formula, space group, case, measured, method, remark, result
Ni3Sn, I4/mmm, -, -, DFT (PBEsol), -, electronic DOS in a window of about ±0.4 eV centered on the Fermi energy 0.933 states/eV per atom
Au3Al, R-3m, -, -, mBEEF, doubtful, mean Fermi velocity ⟨vF⟩ 7.233 10⁵ m/s
MgInGaO4, R3m, "-3% biaxial strain in the (0001) plane, other dimensions held", -, MGGAC, -, calculated band gap 3.44 eV
V6AlSn, Pm-3, -, -, AM05, doubtful: it includes the strain energy of another functional's geometry, formation enthalpy -0.12 eV/atom
CdHgSnSiBi4, I-4, -, -, DFT-LDA, -, electronic DOS in a window of about ±0.4 eV centered on the Fermi energy 0.209 states/eV per atom; highest phonon frequency at q = 0 for the cell used in the calculation 287.3 1/cm
BiFeO3, R-3c, -, BiFeO3 (R3c): ordered moment = 3.75 μB (for Fe), DFT (PBEsol), -, electronic DOS in a window of about ±0.4 eV centered on the Fermi energy 0.614 states/eV per atom; spin polarisation in the vicinity of the Fermi level -60.16 %; maximum atom-resolved spin moment 2.649 μ_B
Ti3C2N, P-3m1, -, -, optB86b-vdW, -, formation enthalpy -1.32 eV/atom
MoPd3, R-3m, -, -, HSE06 hybrid DFT, -, calculated band gap 0.00 eV